First-principles data

## OH adsorbed on Br-terminated Si(100)-(2×1) with one Br per dimer atom, coverage 0.85 per nm², intact
HSE06-D3//r2SCAN+rVV10 results
remark: not checked against measurements; a bond of the surface opens
adsorption energy E_ads (negative = exothermic): -2.50 eV

## alpha-Al2O3, nearest-neighbor V_{Al}–Mg_{Al} pair, in its lowest form at each charge
r2SCAN results
remark: the pair may not be bound; not checked against measurements
relaxation volume in charge state -3 with the Fermi level at the valence band maximum: 10.8 Å3
charge-state -3 relaxation volume, Fermi level pinned to the conduction band edge: -13.0 Å3

## indium gallium zinc oxide InGaZnO4 (P2/m), nearest-neighbor O_{i}–Al_{Ga} pair, Ga and Zn ordered in rows, charge -2, C1 symmetry, local vibrational mode: the highest of 3 found about its light atoms
r2SCAN results
remark: the structure may be metastable in r2SCAN
fraction of the mode's kinetic energy on one O atom 1.75 Å from the defect Al atom: 0.62
mode kinetic energy fraction on the defect Al: 0.21
mode kinetic energy fraction on the defect O: 0.05
fraction of the mode's kinetic energy on one O atom 1.85 Å from the defect Al atom: 0.05

## zinc oxide ZnO, nearest-neighbor Mg_{Zn}–Ag_{Zn} pair, charge +1, spin 1, about C1 symmetry, nucleus: Ag with 4 O at 2.08 to 2.13 Å, part of the defect and with the most spin
DD-PBE0 on HSE06 geometries results
Voronoi spin population of the atom: 0.604 electrons

## RuAl(110)/Pca2_1-Hf0.5Zr0.5O2(001)/RuAl(110) heterostructure under short-circuit boundary conditions, 8 cation planes thick, ordered alloy, CsCl-type RuAl strained to fit the film, abrupt single-domain model, polarization counted from cubic fluorite
r2SCAN+rVV10 results
remark: not checked against measurements
E_z in the film (+z along the out-of-plane polarization): 0.2 MV/cm

## 4H-SiC (P63mc), vanadium (V, which isn't a vacancy) on Si's site next to a vacancy of C, on the hexagonal site of C and the hexagonal site of Si, net spin 0 μB at charge -1 and 1 μB at charge -2, in a metastable form at charge -2
r2SCAN results
remark: such barriers missed their lab check, and real ones can be far lower
classical electron trapping barrier from configuration-coordinate potential energy curves, defect charge -1 before capture: 0.02 eV
Marcus barrier for electron capture in charge state -1: 0.02 eV

## bromellite (BeO), Ga_{Be}, charge -1, no free-carrier scattering, 1e20 defects/cm³
r2SCAN + T-matrix and Boltzmann transport results
remark: this method missed its lab check on dopants that give free carriers
average phonon-defect scattering rate at 3 THz due to the mass difference only: 3.8 ns⁻¹
average phonon-defect scattering rate at 4 THz due to the mass difference only: 22 ns⁻¹
average phonon-defect scattering rate at 6 THz due to the mass difference only: 390 ns⁻¹
average phonon-defect scattering rate at 8 THz due to the mass difference only: 100 ns⁻¹
average phonon-defect scattering rate at 12 THz due to the mass difference only: 51 ns⁻¹
average phonon-defect scattering rate at 16 THz due to the mass difference only: 64 ns⁻¹

## interstitial O2 molecule in a-InGaO with In:Ga = 3:1
HSE06 (relaxed in HSE06) results
remark: a learned potential made the glass; not checked against measurements, and a related check on crystals missed
standard deviation of the transition level ε(0/-1) over void-adjacent sites: 0.36 eV
standard deviation of the transition level ε(-1/-2) over void-adjacent sites: 0.20 eV

## OH⁻-induced splitting of Sn(OH)F2-OSn(OH)3 (SnO2 model cluster) at its Sn–O bond under aqueous conditions, 3 further explicit waters, etchant at 1 mol/L, hydrolysis
r2SCAN-D4/SMD//B3LYP-D4 results
remark: this method missed its lab check; the change with temperature is unreliable; the metal has fewer neighbors than in many solids, so may react far more easily than its film; the metal may hold too few waters; ωB97M-V's barriers on metals are below measured ones; forms with a further bridge, which can be much lower, were left out
per-bond log10 TST rate (rate in s⁻¹) for 1 M etchant at T = 80 °C: 4.4

## amorphous In-Ga-O with In:Ga = 1:5, O atom (bonded to 1 In and 2 Ga; 2.15 Å from the defect) at an O vacancy (charge 0; the missing O was bonded to 1 In and 2 Ga; nearest metals Ga at 1.3 Å, Ga at 1.4 Å, In at 2.6 Å, Ga at 3.3 Å and In at 3.7 Å)
r2SCAN results
remark: such values missed their lab check; a learned potential made the glass
nuclear quadrupole coupling constant C_Q of ¹⁷O: 5.91 MHz
quadrupolar asymmetry parameter η_Q: 0.41

## gaseous RhCp(CO)(CNMe), name: carbonyl(cyclopentadienyl)(methyl isocyanide)rhodium
G0W0@ωB97X-D3(BJ)//ωB97X-D3(BJ) results
remark: not checked against measurements
IE of occupied level 19, numbered from the top with degenerate levels merged: 22.3 eV
IE of occupied level 20, numbered from the top with degenerate levels merged: 25.0 eV
IE of occupied level 21, numbered from the top with degenerate levels merged: 26.7 eV
IE of occupied level 22, numbered from the top with degenerate levels merged: 29.8 eV
IE of occupied level 23, numbered from the top with degenerate levels merged: 33.5 eV

## reaction SiN(CH3)2* → N(CH3)2* + Si* on Ru/Si-terminated CsCl-type RuSi(110) precovered with 6.2 C per nm², 0.97 nm² cell
rev-vdW-DF2 results
remark: this method missed its lab check on clean surfaces' barriers; the saddle has no imaginary mode on a rigid slab; the surface itself rearranges; the layer rearranges into a higher form than its reference, and a lower one may exist; may include a further rebuilding of the surface; the barrier may be too low, as DFT didn't follow the whole path; the saddle is mainly another motion than the bond's breaking
difference in gas-referenced transition-state energy between the covered and clean surfaces (covered − clean): 0.42 eV

## amorphous In-Ga-Zn oxide (In:Ga:Zn = 10:1:1), In atom (bonded to 4 O; to 5 O without the defect; 2.50 Å from the defect) at an O vacancy (charge +2; the missing O was bonded to 3 In; nearest metals In at 1.8 Å, In at 2.4 Å, In at 2.5 Å, In at 3.2 Å and In at 3.3 Å)
LAK on r2SCAN geometries results
remark: such values missed their lab check, which had only other elements; a learned potential made the glass
nuclear quadrupole interaction constant C_Q(¹¹⁵In): -310 MHz

## β-Si3N4(0001) with 6.0 NH2 and 6.0 NH per nm², etch step (*N)2(*NH)SiCl + HF(g) → (*N)2(*NH)SiF + HCl(g) (HF replacing Cl), 1.50 nm² cell
HSE06-D3(BJ)//r2SCAN+rVV10 with a CCSD(T) cluster correction results
remark: not checked against measurements
energy change on adsorption of the intact reactant (negative if bound): -0.76 eV

## non-crystalline Ta2O5 carrying 4.7 OH per nm² of surface, C atom (in C9H17N2Zr; bonded to 3 H and N; one of 4 alike) of the adsorbed product of the step O-H* + ZrCp(NMe2)3 → O-Zr(C5H5)(NMe2)2* + HNMe2, coverage 0.79 per nm²
r2SCAN+rVV10 results
remark: one small patch, and a learned potential made the glass; the surface is metastable, as it has a lower form; the product may have lower forms
minimum bond distance r_min(C–H): 1.09 Å
length of the longest carbon–hydrogen bond: 1.10 Å
C–N bond length: 1.44 Å
height above the topmost non-hydrogen atom of the adsorbate-free surface: 3.9 Å

## Mo(110)–monoclinic HfO2(010)–Mo(110) junction with O added at an areal density of 5.6 nm⁻², O atom (bonded to 1 Hf at 1.97 Å and 2 Mo at 2.00 to 2.08 Å; 4.1 Å from the defect's centre; 1.2 Å outside the electrode's outer plane) at Al on Hf's site (3.3 Å into the monoclinic HfO2(010) from the electrode's outer plane) in a stack
LAK ΔSCF on r2SCAN geometries results
remark: atoms' shifts narrowly missed their lab check; one small model of the interface; atoms move off their sites; the shift's zero is unsure by a few tenths of an eV
BE(O 1s) − mean BE(O 1s in defect-free monoclinic HfO2(010), 3–5.5 Å from the metal): -0.28 eV